Calculated properties

When cubic Rh7Sc4Ge6 in #229 (r2SCAN structure) is calculated with PBEsol, the ballistic-limit conductance per cross-sectional area, current crossing the (001) plane is 0.356 ×10¹⁵ S/m², the ballistic-limit conductance per cross-sectional area, current crossing the (110) plane is 0.375 ×10¹⁵ S/m² and the ballistic-limit conductance per cross-sectional area, current crossing the (111) plane is 0.377 ×10¹⁵ S/m².
We ran LAK on Rh2MoO6 in P42/mnm (r2SCAN structure) (remark: it has a gap, or nearly one, in some functional, so may be no metal) and found that its ballistic-limit conductance per cross-sectional area, current crossing the (001) plane is 0.0703 ×10¹⁵ S/m², its ballistic-limit conductance per cross-sectional area, current crossing the (100) plane is 0.0571 ×10¹⁵ S/m², its ballistic-limit conductance per cross-sectional area, current crossing the (110) plane is 0.0606 ×10¹⁵ S/m², its ballistic-limit conductance per cross-sectional area, current crossing the (101) plane is 0.0603 ×10¹⁵ S/m² and its ballistic-limit conductance per cross-sectional area, current crossing the (111) plane is 0.0615 ×10¹⁵ S/m².
We ran TASK on LaPd in Cmcm (remark: not checked against measurements) and found that its ballistic-limit conductance per cross-sectional area, current crossing the (111) plane is 0.672 ×10¹⁵ S/m² and its direction-averaged specific Sharvin conductance is 0.623 ×10¹⁵ S/m².
When tetragonal Al2Ru2LaB in #123 (r2SCAN structure) is calculated with HSE06, the ballistic-limit conductance per cross-sectional area, current crossing the (001) plane is 0.378 ×10¹⁵ S/m², the ballistic-limit conductance per cross-sectional area, current crossing the (100) plane is 0.290 ×10¹⁵ S/m², the ballistic-limit conductance per cross-sectional area, current crossing the (110) plane is 0.281 ×10¹⁵ S/m², the ballistic-limit conductance per cross-sectional area, current crossing the (101) plane is 0.342 ×10¹⁵ S/m² and the ballistic-limit conductance per cross-sectional area, current crossing the (111) plane is 0.317 ×10¹⁵ S/m².
When hexagonal Zr5Sb3P in #193 (r2SCAN structure) is calculated with LAK, the ballistic-limit conductance per cross-sectional area, current crossing the (0001) plane is 0.441 ×10¹⁵ S/m², the ballistic-limit conductance per cross-sectional area, current crossing the (10-10) plane is 0.335 ×10¹⁵ S/m², the ballistic-limit conductance per cross-sectional area, current crossing the (11-20) plane is 0.337 ×10¹⁵ S/m² and the ballistic-limit conductance per cross-sectional area, current crossing the (10-11) plane is 0.407 ×10¹⁵ S/m².
We ran RPBE on Mo3B2 in P4/mbm (remark: not checked against measurements) and found that its ballistic-limit conductance per cross-sectional area, current crossing the (001) plane is 0.762 ×10¹⁵ S/m², its ballistic-limit conductance per cross-sectional area, current crossing the (100) plane is 0.890 ×10¹⁵ S/m², its ballistic-limit conductance per cross-sectional area, current crossing the (110) plane is 0.864 ×10¹⁵ S/m², its ballistic-limit conductance per cross-sectional area, current crossing the (101) plane is 0.763 ×10¹⁵ S/m², its ballistic-limit conductance per cross-sectional area, current crossing the (111) plane is 0.777 ×10¹⁵ S/m² and its direction-averaged specific Sharvin conductance is 0.831 ×10¹⁵ S/m².
When orthorhombic NiLaSi2 in #63 (r2SCAN structure, axes c < a < b) is calculated with HSE06, the ballistic-limit conductance per cross-sectional area, current crossing the (001) plane is 0.577 ×10¹⁵ S/m², the ballistic-limit conductance per cross-sectional area, current crossing the (100) plane is 0.496 ×10¹⁵ S/m², the ballistic-limit conductance per cross-sectional area, current crossing the (010) plane is 0.391 ×10¹⁵ S/m², the ballistic-limit conductance per cross-sectional area, current crossing the (110) plane is 0.495 ×10¹⁵ S/m², the ballistic-limit conductance per cross-sectional area, current crossing the (101) plane is 0.524 ×10¹⁵ S/m² and the ballistic-limit conductance per cross-sectional area, current crossing the (011) plane is 0.571 ×10¹⁵ S/m².
When L21 AlHfCu2 is calculated with RPBE (remark: not checked against measurements), the ballistic-limit conductance per cross-sectional area, current crossing the (001) plane is 0.580 ×10¹⁵ S/m², the ballistic-limit conductance per cross-sectional area, current crossing the (110) plane is 0.616 ×10¹⁵ S/m², the ballistic-limit conductance per cross-sectional area, current crossing the (111) plane is 0.655 ×10¹⁵ S/m² and the direction-averaged specific Sharvin conductance is 0.620 ×10¹⁵ S/m².
When L10 InMg is calculated with HSE06 (remark: not checked against measurements), the ballistic-limit conductance per cross-sectional area, current crossing the (001) plane is 0.861 ×10¹⁵ S/m², the ballistic-limit conductance per cross-sectional area, current crossing the (100) plane is 0.926 ×10¹⁵ S/m², the ballistic-limit conductance per cross-sectional area, current crossing the (110) plane is 1.01 ×10¹⁵ S/m², the ballistic-limit conductance per cross-sectional area, current crossing the (101) plane is 0.908 ×10¹⁵ S/m², the ballistic-limit conductance per cross-sectional area, current crossing the (111) plane is 0.996 ×10¹⁵ S/m² and the direction-averaged specific Sharvin conductance is 0.945 ×10¹⁵ S/m².
When rhombohedral Li2Si in #166 (r2SCAN structure) is calculated with PBEsol, the ballistic-limit conductance per cross-sectional area, current crossing the (0001) plane is 0.199 ×10¹⁵ S/m², the ballistic-limit conductance per cross-sectional area, current crossing the (10-10) plane is 0.389 ×10¹⁵ S/m², the ballistic-limit conductance per cross-sectional area, current crossing the (11-20) plane is 0.383 ×10¹⁵ S/m² and the ballistic-limit conductance per cross-sectional area, current crossing the (10-11) plane is 0.383 ×10¹⁵ S/m².
We ran r²SCAN+SOC on orthorhombic Y5Ge4 in #64 (r2SCAN structure, axes b < c < a) and found that its ballistic-limit conductance per cross-sectional area, current crossing the (001) plane is 0.259 ×10¹⁵ S/m², its ballistic-limit conductance per cross-sectional area, current crossing the (100) plane is 0.0594 ×10¹⁵ S/m², its ballistic-limit conductance per cross-sectional area, current crossing the (010) plane is 0.252 ×10¹⁵ S/m², its ballistic-limit conductance per cross-sectional area, current crossing the (110) plane is 0.225 ×10¹⁵ S/m², its ballistic-limit conductance per cross-sectional area, current crossing the (101) plane is 0.234 ×10¹⁵ S/m² and its ballistic-limit conductance per cross-sectional area, current crossing the (011) plane is 0.265 ×10¹⁵ S/m².
We ran r²SCAN+SOC on FeB-type NiY in #62 (r2SCAN structure, axes b < c < a) and found that its ballistic-limit conductance per cross-sectional area, current crossing the (111) plane is 0.511 ×10¹⁵ S/m².
When hexagonal Pt3Y5 in #193 (r2SCAN structure) is calculated with LAK, the ballistic-limit conductance per cross-sectional area, current crossing the (0001) plane is 0.501 ×10¹⁵ S/m², the ballistic-limit conductance per cross-sectional area, current crossing the (10-10) plane is 0.281 ×10¹⁵ S/m², the ballistic-limit conductance per cross-sectional area, current crossing the (11-20) plane is 0.280 ×10¹⁵ S/m² and the ballistic-limit conductance per cross-sectional area, current crossing the (10-11) plane is 0.427 ×10¹⁵ S/m².
We ran r²SCAN+SOC on GaV2C MAX phase (remark: not checked against measurements) and found that its ballistic-limit conductance per cross-sectional area, current crossing the (0001) plane is 0.432 ×10¹⁵ S/m², its ballistic-limit conductance per cross-sectional area, current crossing the (10-10) plane is 0.698 ×10¹⁵ S/m², its ballistic-limit conductance per cross-sectional area, current crossing the (11-20) plane is 0.695 ×10¹⁵ S/m², its ballistic-limit conductance per cross-sectional area, current crossing the (10-11) plane is 0.696 ×10¹⁵ S/m² and its direction-averaged specific Sharvin conductance is 0.632 ×10¹⁵ S/m².
We ran r²SCAN on orthorhombic Ru3Y2Ge5 in #72 (r2SCAN structure, axes c < a < b) and found that its ballistic-limit conductance per cross-sectional area, current crossing the (111) plane is 0.106 ×10¹⁵ S/m².
We ran LAK on hexagonal CuLaSi in #194 (r2SCAN structure) and found that its ballistic-limit conductance per cross-sectional area, current crossing the (0001) plane is 0.110 ×10¹⁵ S/m², its ballistic-limit conductance per cross-sectional area, current crossing the (10-10) plane is 0.206 ×10¹⁵ S/m², its ballistic-limit conductance per cross-sectional area, current crossing the (11-20) plane is 0.206 ×10¹⁵ S/m² and its ballistic-limit conductance per cross-sectional area, current crossing the (10-11) plane is 0.197 ×10¹⁵ S/m².
We ran LAK on pyrochlore Ir2Bi2O7 (r2SCAN structure) and found that its ballistic-limit conductance per cross-sectional area, current crossing the (001) plane is 0.330 ×10¹⁵ S/m², its ballistic-limit conductance per cross-sectional area, current crossing the (110) plane is 0.332 ×10¹⁵ S/m² and its ballistic-limit conductance per cross-sectional area, current crossing the (111) plane is 0.314 ×10¹⁵ S/m².
We ran HSE06 on D019 MoRh3 in P63/mmc (r2SCAN structure) and found that its ballistic-limit conductance per cross-sectional area, current crossing the (0001) plane is 0.842 ×10¹⁵ S/m², its ballistic-limit conductance per cross-sectional area, current crossing the (10-10) plane is 0.697 ×10¹⁵ S/m², its ballistic-limit conductance per cross-sectional area, current crossing the (11-20) plane is 0.703 ×10¹⁵ S/m² and its ballistic-limit conductance per cross-sectional area, current crossing the (10-11) plane is 0.848 ×10¹⁵ S/m².
We ran LAK on orthorhombic Zn3Y in #62 (r2SCAN structure, axes b < a < c) and found that its ballistic-limit conductance per cross-sectional area, current crossing the (001) plane is 0.318 ×10¹⁵ S/m², its ballistic-limit conductance per cross-sectional area, current crossing the (100) plane is 0.431 ×10¹⁵ S/m², its ballistic-limit conductance per cross-sectional area, current crossing the (010) plane is 0.484 ×10¹⁵ S/m², its ballistic-limit conductance per cross-sectional area, current crossing the (110) plane is 0.470 ×10¹⁵ S/m², its ballistic-limit conductance per cross-sectional area, current crossing the (101) plane is 0.435 ×10¹⁵ S/m² and its ballistic-limit conductance per cross-sectional area, current crossing the (011) plane is 0.470 ×10¹⁵ S/m².
When orthorhombic In2RhLa in #63 (r2SCAN structure, axes a < c < b) is calculated with LAK, the ballistic-limit conductance per cross-sectional area, current crossing the (001) plane is 0.400 ×10¹⁵ S/m², the ballistic-limit conductance per cross-sectional area, current crossing the (100) plane is 0.336 ×10¹⁵ S/m², the ballistic-limit conductance per cross-sectional area, current crossing the (010) plane is 0.326 ×10¹⁵ S/m², the ballistic-limit conductance per cross-sectional area, current crossing the (110) plane is 0.346 ×10¹⁵ S/m², the ballistic-limit conductance per cross-sectional area, current crossing the (101) plane is 0.361 ×10¹⁵ S/m² and the ballistic-limit conductance per cross-sectional area, current crossing the (011) plane is 0.392 ×10¹⁵ S/m².
We ran r²SCAN+SOC on cubic Ir2P in #225 (r2SCAN structure) (remark: the lattice has imaginary phonons at 295 K in one or more functionals) and found that its ballistic-limit conductance per cross-sectional area, current crossing the (001) plane is 0.798 ×10¹⁵ S/m², its ballistic-limit conductance per cross-sectional area, current crossing the (110) plane is 0.795 ×10¹⁵ S/m² and its ballistic-limit conductance per cross-sectional area, current crossing the (111) plane is 0.813 ×10¹⁵ S/m².
We ran HSE06 on hexagonal Bi2GaLa in #191 (r2SCAN structure) (remark: without dispersion, so weakly bound layers or chains may lie too far apart) and found that its ballistic-limit conductance per cross-sectional area, current crossing the (0001) plane is 0.322 ×10¹⁵ S/m², its ballistic-limit conductance per cross-sectional area, current crossing the (10-10) plane is 0.173 ×10¹⁵ S/m², its ballistic-limit conductance per cross-sectional area, current crossing the (11-20) plane is 0.172 ×10¹⁵ S/m² and its ballistic-limit conductance per cross-sectional area, current crossing the (10-11) plane is 0.307 ×10¹⁵ S/m².
When filled Re3B-type V3PN (r2SCAN structure, axes a < c < b) is calculated with PBEsol, the ballistic-limit conductance per cross-sectional area, current crossing the (111) plane is 0.767 ×10¹⁵ S/m².
When tetragonal Ni4ZrP2 in #136 (r2SCAN structure) is calculated with r²SCAN, the ballistic-limit conductance per cross-sectional area, current crossing the (001) plane is 0.680 ×10¹⁵ S/m², the ballistic-limit conductance per cross-sectional area, current crossing the (100) plane is 0.590 ×10¹⁵ S/m², the ballistic-limit conductance per cross-sectional area, current crossing the (110) plane is 0.605 ×10¹⁵ S/m², the ballistic-limit conductance per cross-sectional area, current crossing the (101) plane is 0.658 ×10¹⁵ S/m² and the ballistic-limit conductance per cross-sectional area, current crossing the (111) plane is 0.642 ×10¹⁵ S/m².